Compound, System, Method, Remark, Transition level above valence band of amorphous InGaZnO4 (+1/0) [eV]
"V_O–F complex near the a-SiO2/a-InGaZnO4 interface, model 2", 5.7 Å into the amorphous SiO2 from interface 2, DFT (r2SCAN), one site in one model; one charge is only metastable; the same calculation in HSE06 missed its lab check, 2.92
a-Al2O3/a-InGaZnO4 interface with a nearby oxygen vacancy, 1.5 Å into the amorphous InGaZnO4 from interface 1, hybrid DFT (HSE06), one site in one model; a metastable level; the glass itself may hold the carrier; the carrier is trapped on other atoms nearby; this method missed its lab check, 2.54